substitutional Pd on the Ta site in amorphous Ta50C25N25, arithmetic mean over sites; DFT-r2SCAN (remark: not checked against measurements; a learned potential made the glass; some hops differ from the host atom's; only 2 sites gave a value; sites were chosen for an easy hop of the host's atom); dopant–vacancy pair binding energy, adjacent Ta vacancy, positive if attractive -0.43 eV